CCSD(T)//ωB97X-D3(BJ) predicts that gaseous SbH2I (name: dihydridoiodoantimony) (remark: not checked against measurements) has an IP_vert of 9.12 eV, an AIE of 9.05 eV and an electron affinity E(optimized neutral) − E(optimized anion) of 1.29 eV.

PBE0-D3(BJ)//ωB97X-D3(BJ) gives gaseous GeHCl2 (name: dichlorogermyl radical) (remark: not checked against measurements) an IP_vert of 9.27 eV, an AIE of 8.22 eV, a vertical electron affinity of 2.06 eV, an electron affinity E(optimized neutral) − E(optimized anion) of 2.92 eV and a vertical detachment energy of the anion of 3.49 eV.